[DFT-PBEsol] CsCaI3 (caesium calcium iodide) in Pnma, in the unit cell of RbCaI3: reciprocal of the direction-averaged inverse hole effective mass = 0.766 m_0
[DFT-PBEsol] BaSrZr2O6 (barium strontium zirconium oxide) in Fm-3m (remark: doubtful): reciprocal of the direction-averaged inverse hole effective mass = 1.222 m_0
[DFT (LDA)] Na2TiMoO6 (sodium titanium molybdenum oxide) in R3, (0001) in-plane biaxial strain of +3% (remark: doubtful): reciprocal of the direction-averaged inverse hole effective mass = 2.590 m_0
[DFT (r2SCAN)] AsCaO6V in Cm, (001) in-plane biaxial strain of +0.5% (remark: doubtful): reciprocal of the direction-averaged inverse hole effective mass = 6.749 m_0